When TaN (WC-type), (10-12) twin boundary, Cu on Ta site (one solute atom per 0.69 nm²) is calculated with DFT (PBEsol) (remark: not checked against measurements), the Rice-Wang change in the work of separation per solute atom (negative if embrittling) (solute left where the cleavage finds it) is 0.50 eV. We ran RPBE+D4 on rhenium at the coincidence interface joining Mo(110) to a graphene bilayer (one solute atom per 1.12 nm², matched at 16:22 surface cells, rotated by 6.2°, graphene strained by -0.1% and -2.6%) (remark: the same calculation in r2SCAN missed its lab check; an idealized interface, with no sites tried inside the graphene; its dispersion energy is unsure; its electronic state is unsure) and found that its Rice-Wang change in the work of separation per solute atom (negative if embrittling) (solute on the Mo fracture surface) is 0.09 eV. When molybdenum substituting for cobalt at the Σ5 (310)[001] symmetric tilt grain boundary in fluorite CoSi2 (one solute atom per 0.89 nm²) is calculated with RPBE (remark: not checked against measurements; a lower, rearranged form isn't counted; the host has moments that may be an artifact; the fracture surfaces are metastable), the Rice-Wang change in the work of separation per solute atom (negative if embrittling) (solute at its most stable site on either fracture surface) is -0.34 eV. When Ni at the coincidence interface of Mo(110) with Ru(0001) (one solute atom per 1.05 nm², matched at 15:16 surface cells, rotated by 24.7°, Ru strained by 3% and 0.9%) is calculated with DFT (PBEsol) (remark: the same calculation in r2SCAN missed its lab check; an idealized interface, with no sites tried inside the Ru), the Rice-Wang change in the work of separation per solute atom (negative if embrittling) (solute on the Mo fracture surface) is 0.02 eV. When Ru substituting for W at the coincidence interface of tetragonal WSi2(110) with N-terminated TiN(111) (one solute atom per 0.71 nm², matched at 4:9 surface cells, rotated by 0.2°, TiN strained by 1.2% and 0.4%) is calculated with DFT (PBEsol) (remark: the same calculation in r2SCAN missed its lab check; an idealized interface, with no sites tried inside the TiN; the fracture surfaces are metastable), the Rice-Wang change in the work of separation per solute atom (negative if embrittling) (solute on the WSi2 fracture surface) is -0.28 eV. We ran r2SCAN meta-GGA on Ge impurity at the Σ9 (221)[1-10] symmetric tilt grain boundary in face-centered cubic Rh (one solute atom per 0.87 nm²) (remark: only its sign was checked against measurements; the host has moments that may be an artifact) and found that its Rice-Wang change in the work of separation per solute atom (negative if embrittling) (solute at its most stable site on either fracture surface) is -0.97 eV and its change in the work of separation per area (solute at its most stable site on either fracture surface) is -0.18 J/m². When C at the Σ5 (001) twist grain boundary in bcc W (one solute atom per 1.00 nm²) is calculated with r2SCAN meta-GGA (remark: only its sign was checked against measurements), the Rice-Wang change in the work of separation per solute atom (negative if embrittling) (solute at its most stable site on either fracture surface) is 0.00 eV and the change in the work of separation per area (solute at its most stable site on either fracture surface) is 0.00 J/m². We ran RPBE on F at the Σ7 (321)[-111] symmetric tilt grain boundary in fcc Cu (one solute atom per 0.96 nm²) (remark: only its sign in r2SCAN was checked against measurements) and found that its Rice-Wang change in the work of separation per solute atom (negative if embrittling) (solute left where the cleavage finds it) is -1.64 eV. We ran r2SCAN meta-GGA on Mg on the Ni site at the coincidence interface between NiAl(110) and O-terminated α-quartz SiO2(0001) (one solute atom per 1.74 nm², matched at 15:8 surface cells, rotated by 30°, SiO2 strained by 2.9% and 0.8%) (remark: this method missed its lab check; an idealized interface, with no sites tried inside the SiO2; the partner has distorted; the conductor would break within itself first; the fracture surfaces are metastable; the bare oxygen-rich face may have a lower form) and found that its Rice-Wang change in the work of separation per solute atom (negative if embrittling) (solute on the NiAl fracture surface) is 0.03 eV and its change in the work of separation per area (solute on the NiAl fracture surface) is 0.00 J/m². When θ-CuAl2 with Sn substituted on Al sites at the (112)[1-10] symmetric tilt grain boundary (one solute atom per 0.83 nm²) is calculated with RPBE (remark: not checked against measurements; the fracture surfaces are metastable), the Rice-Wang change in the work of separation per solute atom (negative if embrittling) (solute at its most stable site on either fracture surface) is -1.12 eV. When Co-for-Ni substitution at the Σ5 (210)[001] symmetric tilt grain boundary in NiAl of CsCl type (one solute atom per 0.73 nm²) is calculated with RPBE (remark: not checked against measurements), the Rice-Wang change in the work of separation per solute atom (negative if embrittling) (solute at its most stable site on either fracture surface) is 0.05 eV. We ran r2SCAN meta-GGA on B substituting for Si at the metastable form of the coincidence interface of Si-terminated NiSi2(111) with N-terminated TiN(111) (one solute atom per 0.88 nm², matched at 7:12 surface cells, rotated by 10.9°, TiN strained by -2.8% and -2.8%) (remark: this method missed its lab check; an idealized interface, with no sites tried inside the TiN; the clean interface may be only metastable; the fracture surfaces are metastable; the conductor would break within itself first) and found that its Rice-Wang change in the work of separation per solute atom (negative if embrittling) (solute on the TiN fracture surface) is -0.97 eV and its change in the work of separation per area (solute on the TiN fracture surface) is -0.18 J/m². We ran r2SCAN meta-GGA on Cu substituting for Co at the coincidence interface of Si-terminated CoSi2(111) with N-terminated wurtzite AlN(000-1) (one solute atom per 1.10 nm², matched at 9:13 surface cells, rotated by 13.9°, AlN strained by 0.7% and 0.7%) (remark: this method missed its lab check; an idealized interface, with no sites tried inside the AlN; the conductor would break within itself first; includes a transfer of charge that parted faces wouldn't have) and found that its Rice-Wang change in the work of separation per solute atom (negative if embrittling) (solute on the AlN fracture surface) is 0.79 eV and its change in the work of separation per area (solute on the AlN fracture surface) is 0.11 J/m². When interfacial Mo at coincident Rh(111)/w-AlN(000-1) (N-terminated) (one solute atom per 0.75 nm², matched at 4:3 surface cells, rotated by 30°, AlN strained by -0.1% and -0.1%) is calculated with DFT (PBEsol) (remark: the same calculation in r2SCAN missed its lab check; an idealized interface, with no sites tried inside the AlN; includes a transfer of charge that parted faces wouldn't have), the Rice-Wang change in the work of separation per solute atom (negative if embrittling) (solute on the AlN fracture surface) is -1.43 eV. We ran DFT (PBEsol) on W at the coincidence interface of Ir(111) with N-terminated TiN(111) (one solute atom per 1.02 nm², matched at 16:13 surface cells, rotated by 13.9°, TiN strained by 0.8% and 0.8%) (remark: the same calculation in r2SCAN missed its lab check; an idealized interface, with no sites tried inside the TiN) and found that its Rice-Wang change in the work of separation per solute atom (negative if embrittling) (solute on the Ir fracture surface) is 0.14 eV. We ran DFT (PBEsol) on interfacial Ni in the Rh(111)/bcc-Ta(110) coincidence-lattice supercell (one solute atom per 0.75 nm², matched at 6:5 surface cells, rotated by 19.5°, Ta strained by -0.4% and -2.4%) (remark: the same calculation in r2SCAN missed its lab check; an idealized interface, with no sites tried inside the Ta; the conductor would break within itself first) and found that its Rice-Wang change in the work of separation per solute atom (negative if embrittling) (solute on the Rh fracture surface) is 0.04 eV. When Ga at the Σ11 (113)[1-10] symmetric tilt grain boundary in fcc Al (one solute atom per 0.93 nm²) is calculated with RPBE (remark: only its sign in r2SCAN was checked against measurements), the Rice-Wang change in the work of separation per solute atom (negative if embrittling) (solute at its most stable site on either fracture surface) is -0.35 eV. We ran RPBE on S at the Σ5 (310)[001] symmetric tilt grain boundary in fcc Au (one solute atom per 0.54 nm²) (remark: only its sign in r2SCAN was checked against measurements) and found that its Rice-Wang change in the work of separation per solute atom (negative if embrittling) (solute at its most stable site on either fracture surface) is -1.15 eV. We ran DFT (PBEsol) on Rh at the (10-12)[1-210] symmetric tilt grain boundary in hcp Ru (one solute atom per 0.69 nm²) (remark: only its sign in r2SCAN was checked against measurements) and found that its Rice-Wang change in the work of separation per solute atom (negative if embrittling) (solute at its most stable site on either fracture surface) is -0.32 eV. We ran DFT (PBEsol) on vanadium at the coincidence-lattice interface of copper (111) with the nitrogen-terminated (0001) face of WC-type TaN (one solute atom per 0.66 nm², matched at 4:3 surface cells, rotated by 30°, TaN strained by -0.6% and -0.6%) (remark: the same calculation in r2SCAN missed its lab check; an idealized interface, with no sites tried inside the TaN; the two sides sheared, so it depends on the coverage; the fracture surfaces are metastable) and found that its Rice-Wang change in the work of separation per solute atom (negative if embrittling) (solute on the TaN fracture surface) is -0.90 eV. When Mo (bcc) sigma-5 (310)[001] symmetric tilt boundary containing Ga (one solute atom per 0.78 nm²) is calculated with DFT (PBEsol) (remark: only its sign in r2SCAN was checked against measurements), the Rice-Wang change in the work of separation per solute atom (negative if embrittling) (solute at its most stable site on either fracture surface) is -1.44 eV. When interstitial C at the coincidence interface of tetragonal MoSi2(110) with N-terminated WC-type TaN(0001) (one solute atom per 0.71 nm², matched at 4:9 surface cells, rotated by 0.1°, TaN strained by 2.8% and 2.5%) is calculated with RPBE (remark: the same calculation in r2SCAN missed its lab check; an idealized interface, with no sites tried inside the TaN; the fracture surfaces are metastable), the Rice-Wang change in the work of separation per solute atom (negative if embrittling) (solute on the TaN fracture surface) is 0.80 eV. When C at the coincidence interface of Cu(111) with two sheets of 2H-MoS2 (one solute atom per 1.04 nm², matched at 19:12 surface cells, rotated by 6.6°, MoS2 strained by -0.2% and -0.2%) is calculated with r2SCAN+rVV10 (remark: the same calculation in r2SCAN missed its lab check; an idealized interface, with no sites tried inside the MoS2), the Rice-Wang change in the work of separation per solute atom (negative if embrittling) (solute on the Cu fracture surface) is -0.10 eV and the change in the work of separation per area (solute on the Cu fracture surface) is -0.02 J/m². When C at the coincidence interface of Cu(111) with Mo(110) (one solute atom per 1.11 nm², matched at 10:8 surface cells, rotated by 5.3°, Mo strained by 0.3% and -1.7%) is calculated with r2SCAN meta-GGA (remark: this method missed its lab check; an idealized interface, with no sites tried inside the Mo; the conductor would break within itself first), the Rice-Wang change in the work of separation per solute atom (negative if embrittling) (solute on the Mo fracture surface) is -0.76 eV and the change in the work of separation per area (solute on the Mo fracture surface) is -0.11 J/m².